Simulation summary

r²SCAN gives sodium indate in R3̄m an electronic permittivity by r2SCAN of 3.58.

r²SCAN predicts that Cs2Mg2(SO4)3 in P3 has an electronic permittivity by r2SCAN of 2.26.

r²SCAN gives Sr₂HfO₄ (strontium hafnium oxide) in Pbca an electronic permittivity by r2SCAN of 3.76.

r²SCAN gives Al₂Cu₂SeS₃ in C2 an electronic permittivity by r2SCAN of 6.21.

r²SCAN predicts that ThBrF₃ in Pnma has an electronic permittivity by r2SCAN of 3.55.

r²SCAN gives Mg₂ScAlO₅ (magnesium scandium aluminum oxide) in R3m an electronic permittivity by r2SCAN of 3.25.

r²SCAN predicts that Pb2ZnTeO6 in Fm-3m has an electronic permittivity by r2SCAN of 5.51.

r²SCAN predicts that NbBrCl in F4̄3m has an electronic permittivity by r2SCAN of 6.50.